When substitutional nickel on the silicon site in HP3-silicon disulfide (1 in 8) is calculated with r2SCAN, the total magnetic moment per cell is 2 μ_B and the largest on-site spin moment is 0.967 μ_B. When BaNbNiAs2 (space group I-4m2) is calculated with PBEsol+DMFT, the largest persistent d-electron local moment in the paramagnet is 0.270 μ_B and the largest instantaneous d-electron local moment is 1.762 μ_B.